Calculated properties

Crystal; Space group; Case; Theory; Remark; Activation energy for Os-vacancy-mediated diffusion at equilibrium under Os-rich conditions, referenced to the most stable site [eV]; Equilibrium activation energy Q for diffusion via Al vacancies in the Os-rich limit, measured from its lowest-energy site [eV]; Equilibrium activation energy Q for diffusion via Os vacancies in the Al-rich limit, measured from its lowest-energy site [eV]; Activation energy for Al-vacancy-mediated diffusion at equilibrium under Al-rich conditions, referenced to the most stable site [eV]
OsAl; Pm-3m, No. 221; Ni solute, rich limits set by the pure elements or spontaneous vacancies, ignoring other compounds; RPBE on r²SCAN geometries; "the same calculation in r2SCAN missed its lab check; this route is in doubt"; 3.96; 6.72; 3.24; 8.90